DFT results

Formula & Space group & System & Theory & V/N [Å^3/atom] \\
\hline
Ba3Ta2O8 & R-3m & - & GGA-PBEsol & 17.1 \\
orthorhombic ordered Si0.5Sn0.5 & Imm2, no. 44 & at 2 gigapascals & AM05 & 27.7 \\